DFT results

Formula & System & Theory & Remark & Result \\
\hline
homogeneous gas-phase ligand metathesis PtCl2(CO)2 + SiH3N(CH3)2 → Pt(N(CH3)2)Cl(CO)2 + SiH3Cl & - & ωB97X-D3(BJ) & - & length of the newly formed Pt–N bond in the first product 2.02 Å; Mayer's bond order for the new platinum-nitrogen bond in the first-listed product 0.70; first product's Hirshfeld charge on platinum 0.35 e; interatomic distance R(Si-Cl) of the newly created bond in the second product 2.05 Å; Si–Cl Mayer bond order in the second product (new bond) 1.13; charge on the silicon centre in the second product by Hirshfeld partitioning 0.34 e \\
free-standing α-Al$_{2}$O$_{3}$(10$\bar{1}$0) slab (corundum, R$\bar{3}$c) with 12 cation layers & indexed on a 4.8 × 4.8 × 13.0 Å cell, with 2 H2O taken up on each face per 62 Å² cell & LDA on r2SCAN+rVV10 geometries & the same calculation in r2SCAN+rVV10 missed its lab check & surface formation energy (mean of both faces, relative to the crystal and free H2O at 0 K) 1.26 J/m2; ΔE per adsorbed H$_{2}$O with respect to the clean film (negative when adsorption is favored) -2.574 eV \\
reaction Rh(cod)Cp(g) + 69/2 O3(g) → Rh(s) + 13 CO2(g) + 69/2 O2(g) + 17/2 H2O(g) & cod: 1,5-cyclooctadiene & rev-vdW-DF2 & this method missed its lab check, putting depositions too far uphill & reaction energy without zero-point or thermal corrections -117.10 eV; reaction Gibbs energy at 200 °C with all gaseous species at partial pressures of 1 bar -130.92 eV; reaction Gibbs energy at 300 °C with all gaseous species at partial pressures of 1 bar -133.93 eV; reaction Gibbs energy at 400 °C with all gaseous species at partial pressures of 1 bar -136.86 eV \\
dimer-reconstructed Si(100)-(2×1) surface with each dimer atom capped by one Cl & etch step (*Si)2SiCl2 + Cl(g) → (*Si)SiCl3 + *Si• (Cl• breaking the Si-Si back bond; once the site has reacted with 1 Cl2), 1.18 nm² cell & rev-vdW-DF2//r2SCAN+rVV10 & r2SCAN+rVV10 missed its lab check on barriers; includes the strain of a crowded layer; semilocal DFT tends to lower or remove radicals' barriers; the path was followed in a higher electronic state; the saddle may be that of another motion; without the halogen atom's spin-orbit coupling & apparent activation barrier relative to the separated reactants -0.45 eV \\